DFT results

## Sn₃Si₅ in #8
DFT (LDA) results
shortest Sn nearest-neighbour distance: 2.529 angstrom
largest Sn–ligand distance in the first coordination shell: 2.717 angstrom

## SnSi₇ in #6
DFT-PBE results
shortest Sn nearest-neighbour distance: 2.545 angstrom
largest Sn–ligand distance in the first coordination shell: 2.594 angstrom

## SnBr4 in P21/c
r2SCAN+D3(BJ) results
shortest Sn nearest-neighbour distance: 2.453 angstrom
largest Sn–ligand distance in the first coordination shell: 2.457 angstrom

## TiSn₃Se₈ in #12
r2SCAN+D3(BJ) results
shortest Sn nearest-neighbour distance: 2.691 angstrom
largest Sn–ligand distance in the first coordination shell: 2.741 angstrom

## Zn₂PbSn in #6
DFT-PBE results
shortest Sn nearest-neighbour distance: 2.984 angstrom
largest Sn–ligand distance in the first coordination shell: 3.133 angstrom